First-principles data

Task: estimate the PBE result for AlRh2V (Fm-3m, no. 225).
Answer: formation energy from the elements -0.64 eV per atom

Q: What does r2SCAN+U give for CrGaO6V2 (R3, no. 146)?
A: The formation energy from the elements is -2.37 eV per atom.

Q: What does HSE06 give for F6KMg2Tl (Fm-3m, no. 225)?
A: The formation energy from the elements is -3.16 eV per atom.

Task: estimate the PBE result for Mn2NiO6Zn (R3, no. 146).
Answer: formation energy from the elements -1.45 eV per atom